Ruddlesden-Popper Ba2PbO4 (#139) by r2SCAN+rVV10 => hole mass in the heaviest direction 1.98 mₑ, holes' distance to the next band at their edge 0.05 eV, electrons' least distance to the next band, among the states near their edge 2.79 eV, holes' least distance to the next band, among the states near their edge 0.00 eV, mean mass of the heavier carrier 1.97 mₑ
MoO3·H2O (#9) by r2SCAN+rVV10 => magnetic moment 0.00 μB per atom